## the gas-phase dissociation ZnMe2(NCMe) → ZnMe(NCMe) + CH3, NCMe: acetonitrile
B2GP-PLYP-D3(BJ)//ωB97X-D3(BJ) results
remark: not checked against measurements
bond dissociation energy (BDE) at 0 K: 3.09 eV

## AlCpI2 adsorbed on Al/Ni-terminated NiAl(110)
optB88-vdW//rev-vdW-DF2 results
remark: the same calculation in rev-vdW-DF2 missed its lab check; some starts fell apart, so it may be short-lived
adsorption energy E_ads (negative = bound): -1.99 eV
energy of formation from Al(s), CH₄(g), HI(g) and H₂(g): 1.69 eV

## the gas-phase dissociative electron attachment e⁻ + BO → B + O⁻
PBE0-D3(BJ)//ωB97X-D3(BJ) results
remark: not checked against measurements
thermochemical threshold Eth(0 K): 6.96 eV

## H-covered Si(001)-2×1, reaction SnH4(g) + H* → SnH3* + H2(g) (exchange with a surface group; the molecule's Sn atom gives one of its own H atoms to the leaving group, and takes the surface's) at a surface Si atom, 2.36 nm² cell
r2SCAN+rVV10 results
remark: not checked against measurements
ΔE_ads before reaction (negative if bound): -0.22 eV
E(separated products) − E(separated reactants): -0.48 eV
energy of the adsorbed products relative to the separated reactants, before desorption: -0.50 eV
desorption energy of the volatile product: 0.02 eV

## the reaction CN* → C* + N* on Ir(111)
optB88-vdW//rev-vdW-DF2 results
remark: the same calculation in rev-vdW-DF2 missed its lab check
Ea from the adsorbed reactant: 1.66 eV

## hexagonal Ru (P6₃/mmc, no. 194), Co on Ru's site at the I1 stacking fault on (0001)
r2SCAN results
remark: this method missed its lab check; the reference site may not be converged
Δγ per 1% of sites (dilute random solution estimate): -5.2 mJ/m²

## a-InGaZnO (In:Ga:Zn = 2:1:1), H atom (neighbours Ga at 1.59 Å (which has 3 O), In at 2.10 Å (3 O); nearest O at 2.60 and 2.65 Å) at an O vacancy holding one H (charge -1; as H on metal; the missing O was bonded to 2 In and 1 Ga; nearest metals In at 1.9 Å, Ga at 2.1 Å, In at 2.3 Å, Zn at 2.7 Å and Zn at 3.2 Å)
r2SCAN results
remark: such values missed their lab check, which had only other elements; a learned potential made the glass; it may ionize in a larger cell; metals trap two of the electrons, and in HSE06 such forms are almost never as stable as charge +1
²H quadrupole coupling C_Q (eQV_zz/h): 0.082 MHz
quadrupolar asymmetry: 0.10

## Mo(110) with an adatom, reaction Mo(CO)* + CO(g) → Mo(CO)2* at the added Mo atom (originally bonded to 4 Mo), 1.75 nm² cell
r2SCAN+rVV10 results
remark: not checked against measurements; a state may be metastable
ΔE of ligand uptake: -2.75 eV

## amorphous In-Ga-Zn oxide (In:Ga:Zn = 2:1:2), O atom (bonded to 1 In, 1 Ga and 3 Zn at 1.95 to 2.46 Å), defect-free, quenched sample 3
LAK on r2SCAN geometries results
remark: such values missed their lab check; a learned potential made the glass
C_Q (e²qQ/h) of ¹⁷O: 2.48 MHz

## amorphous Ta₂N with one added Bi atom, relaxed from the largest voids, mean over sites
r2SCAN results
remark: a learned potential made the glass
Bi Bader charge in the transition state for the lowest-barrier migration hop: -0.86 e
Bader volume of Bi at the saddle point of the lowest-barrier hop: 26.3 Å³
on-site magnetic moment of bismuth at the saddle point of the lowest-activation-energy hop: 0.0 μ_B
nearest-neighbor distance of Bi at the saddle point of the lowest-barrier hop: 2.68 Å

## cluster of 5 Au atoms on TiN(111) where the next N layer is replaced in full by NH, lowest form found, unreacted with the surface
r2SCAN+rVV10 results
remark: this method missed its lab check; a larger cell may hold a lower, longer shape; an idealized termination
binding energy per atom relative to isolated adatoms (positive = bound): 0.71 eV
energy cost of splitting off one atom as an isolated adatom: 1.20 eV
E/atom above the bulk metal: 1.39 eV
binding energy per atom relative to free atoms (positive = bound): 2.43 eV
ΔE of fission into supported clusters of size 3 and 2: 1.16 eV

## (101) surface of α-cristobalite (SiO₂) with 4.9 Cl nm⁻², recoil ejection of O from the surface, kick along the outward normal to the O atom, which has 2 O-Si bonds to the surface and lies 1.87 Å below the highest atom, 1.63 nm² cell at 0 K, one trajectory after a recoil of 11.28 eV
r2SCAN molecular dynamics results
restoring force F acting on the recoiling O atom at 90.35 fs: 0.01 eV/Å
restoring force F acting on the recoiling O atom at 117.35 fs: 0.00 eV/Å
restoring force F acting on the recoiling O atom at 141.35 fs: 0.03 eV/Å

## an isolated pair of neutral Na and Au atoms, lowest electronic state found, spin-unrestricted
scalar-relativistic r2SCAN results
expectation value of the total spin-squared operator S² at r = 1.2 Å: 0.76
expectation value of the total spin-squared operator S² at r = 1.3 Å: 0.36
expectation value of the total spin-squared operator S² at r = 1.4 Å: 0.00
expectation value of the total spin-squared operator S² at r = 1.5 Å: 0.00
expectation value of the total spin-squared operator S² at r = 1.6 Å: 0.00
expectation value of the total spin-squared operator S² at r = 1.8 Å: 0.00

## gas-phase dissociative electron attachment e⁻ + AlMe2I → AlMeI⁻ + CH3
r2SCAN-D4//ωB97X-D3(BJ) results
remark: not checked against measurements
thermochemical threshold Eth(0 K): 1.63 eV

## hcp Sr, r2SCAN structure
PBEsol results
(ρ₀λ)_a, constant mean free path: 40.8 ×10⁻¹⁶ Ω m²
(ρ₀λ)_c, constant mean free path: 19.3 ×10⁻¹⁶ Ω m²
resistivity scaling figure of merit ρλ (constant-λ approximation, from orientation-averaged σ): 29.7 ×10⁻¹⁶ Ω m²

## gas-phase reaction TaCl4(NEtMe) → TaCl4(NHMe) + C2H4
CCSD(T)//PBE0-D3(BJ) results
remark: not checked against measurements
ΔH_298K for the reaction: 83.2 kJ mol⁻¹

## a-Al₂O₃/a-InGaZn₄O₇ stack, Zn atom (bonded to 4 O at 1.94 to 2.05 Å; 2.8 Å into the amorphous InGaZn4O7 from the interface) in a stack
HSE06 ΔSCF results
remark: atoms' shifts narrowly missed their lab check; one small model of the interface
Zn 2p core-electron binding energy shift (ΔCEBE), with the a-InGaZn₄O₇ interior average set to zero: 0.50 eV

## β-Si₃N₄(0001) surface with 6.0 NH₂ and 6.0 NH groups per nm², surface N atom (bonded to 2 H and Si, and to Hf of the adsorbate; donating an H bond to N; 0.1 Å above the adsorbate-free surface's top heavy atom; one of 3 alike) beside the adsorbed product of the step N-H* + Hf(OMe)4 → N-Hf(OMe)3* + MeOH, coverage 0.67 per nm²
PBEsol ΔSCF on r2SCAN+rVV10 geometries results
remark: its lab check passed, but had no case like this; the product may have lower forms
nitrogen 1s ionisation energy referred to the adsorbate-free surface's vacuum level after calibration against a single measured line: 402.22 eV
N 1s binding energy shift relative to the substrate peak: 1.66 eV

## gaseous TaF4(PMe3), name: tetrafluoro(trimethylphosphine)tantalum
ωB97M-V//ωB97X-D3(BJ) results
remark: not checked against measurements
AEA (anion consists of loosely bound fragments): 1.24 eV

## decomposition of surface-bound CO to atomic C and O on the silicon-terminated (110) facet of Mo₅Si₃
RPBE//rev-vdW-DF2 results
remark: not checked against measurements
reaction energy at infinite separation of the adsorbed species: 0.20 eV

## gaseous WF3(NH2), name: amidotrifluorotungsten
binary-encounter-Bethe (BEB) theory on Hartree-Fock orbitals with an ωB97M-V threshold results
remark: not checked against measurements; Hartree-Fock's electronic state may differ from DFT's
10 eV total electron ionisation (EI) cross-section: 0.129 Å²
12 eV total electron ionisation (EI) cross-section: 0.428 Å²
15 eV total electron ionisation (EI) cross-section: 0.991 Å²
20 eV total electron ionisation (EI) cross-section: 2.15 Å²
30 eV total electron ionisation (EI) cross-section: 4.94 Å²
50 eV total electron ionisation (EI) cross-section: 7.72 Å²

## gaseous PdO2, name: palladium dioxide
ωB97X-D3(BJ) results
remark: a ground state's spin is unsure
ω_harm (mode 1 of 4, numbered by increasing wavenumber): 141 1/cm
ω_harm (mode 2 of 4, numbered by increasing wavenumber): 162 1/cm
ω_harm (mode 3 of 4, numbered by increasing wavenumber): 574 1/cm
ω_harm (mode 4 of 4, numbered by increasing wavenumber): 670 1/cm

## V_OH defect (one H inside an O vacancy) in a-In-Ga-Zn-O with In:Ga:Zn = 1:3:6
HISS results
remark: a learned potential made the glass; not checked against measurements
σ_sites of the minimum single-hop barrier for H moving from a metal to a hydroxyl, q = +1: 0.36 eV
site-to-site variation (standard deviation) of the lowest single-step migration energy, H moving among metals at charge +1: 0.64 eV

## one phosphorus atom incorporated on the cobalt sublattice of CoSi₂ at 3.8 Å below the silicon-terminated (111) face
BEEF-vdW on rescaled rev-vdW-DF2 geometries results
remark: the same calculation in rev-vdW-DF2 missed its lab check on pure metals; the thin clean slab is slightly more stable with its upper planes slid
energy to replace one cobalt atom with phosphorus, referred to gaseous PH₃ less 3/2 H₂ and to ferromagnetic solid cobalt: 1.42 eV

## 4H-SiC(0001) with bilayer-height steps and H termination away from the reaction site, reaction Br* + H* → HBr(g) (recombinative desorption) at an atom of a step's edge and a top atom bonded to it (C-Br and Si-H), 2.62 nm² cell
r2SCAN+rVV10 results
remark: not checked against measurements
reaction energy to the separated products: 1.95 eV

## one Mn atom on suspended single-layer h-BN with a double vacancy
RPBE on r2SCAN+rVV10 geometries results
remark: not checked against measurements; leaving the opening costs more
out-of-plane migration barrier through the layer from the landing site: 0.13 eV

## decomposition of surface-bound AlH₂ to surface-bound AlH and hydrogen adatom on Cu(111)
r2SCAN+rVV10//rev-vdW-DF2 results
remark: this method puts whole depositions too far uphill
reaction energy at infinite separation of the adsorbed species: -0.18 eV

## F_Se/V_Se complex (vacancy on the opposite side of the layer) in free-standing monolayer 2H-WSe₂
r2SCAN+rVV10 results
remark: a lower bound, as the guest's own compounds aren't counted; not checked against measurements
neutral-state formation energy, W-rich, relative to F₂ gas for F: 0.40 eV
neutral-state formation energy, Se-rich, relative to F₂ gas for F: 2.02 eV

## gas-phase dissociation BCl(NMe3) → BCl + NMe3
CCSD(T)//ωB97X-D3(BJ) results
remark: not checked against measurements
bond dissociation energy (BDE) at 0 K: 0.54 eV

## baddeleyite-type HfO₂, complex of a carbon substitutional on oxygen and a hydrogen interstitial defect, charge -1, on the O site with 4 Hf at 2.14 to 2.25 Å, atom: O with 4 Hf at 2.12 to 2.33 Å and 1 C at 2.65 Å, 2.6 Å from the defect
r2SCAN ΔSCF results
remark: such values missed their lab check
oxygen 1s core-electron binding energy minus its value at the same site in the defect-free lattice: -0.46 eV
O 1s BE shift referenced to the mean over O sites in the pristine host: -0.22 eV
O 1s BE shift due to initial-state effects, relative to the same lattice site in the pristine bulk: -0.38 eV
final-state relaxation contribution to the O 1s BE shift from the perfect-lattice value at the same site: -0.08 eV

## a-TiO₂ with a surface OH coverage of 4.1 per nm², reaction O-[C3H9Si]* + HfCl4 → O-HfCl3* + [C3H9Si]Cl at a full inhibitor layer of (dimethylamino)trimethylsilane (bound by SiMe3(NMe2) + H* → SiC3H9* + C2H7N; 3.4 per nm²), 1.46 nm² cell, gas at 10 Pa
transition-state theory on ωB97M-V//r2SCAN+rVV10 results
remark: not checked against measurements; from a constrained structure, not a true saddle; includes a rearrangement of the surface; one patch of a glass that a learned potential made; the top may be a constrained point on the way into the layer; with estimated vibrations
log10(k_−1/s⁻¹) for the reverse step at 250 °C: 1.1

## BMe3 adsorbed on fluorinated α-Al2O3(0001), with 15.3 bridging F per nm², coverage 0.73 per nm², intact
r2SCAN+rVV10 results
shortest adsorbate-surface H(ads)···F(surf) contact (non-bonded): 2.62 Å